DFT results

According to r2SCAN meta-GGA, KCuAu2S2 (space group P21/m) has a r2SCAN high-frequency relative permittivity of 5.80.

According to r2SCAN meta-GGA, BeTe (space group F-43m, cubic) has a r2SCAN high-frequency relative permittivity of 6.88. When it is measured, the electronic permittivity is 7 (zinc blende, 298 K, infrared reflection).

According to r2SCAN meta-GGA, NbO3Tl (space group C2/c, monoclinic) has a r2SCAN high-frequency relative permittivity of 7.04.

According to r2SCAN meta-GGA, MgNa2S4Si (space group C2, monoclinic) has a r2SCAN high-frequency relative permittivity of 3.73.